| Crystal | Space group | Method | Result |
|---|---|---|---|
| GdPtSn | P6̄2m | DFT (r2SCAN) | magnetic moment on the gadolinium atom 7.07 Bohr magnetons |
| Fe₂MoTa₃ | P4/mmm | DFT (r2SCAN) | Ta 5d PDOS per atom integrated over occupied states 4.0; occupied Ta 5d band center relative to the Fermi level -2.61 eV; Mo 4d PDOS per atom integrated over occupied states 5.4; occupied Mo 4d band center relative to the Fermi level -2.28 eV; Fe 3d PDOS per atom integrated over occupied states 6.8; occupied Fe 3d band center relative to the Fermi level -2.12 eV |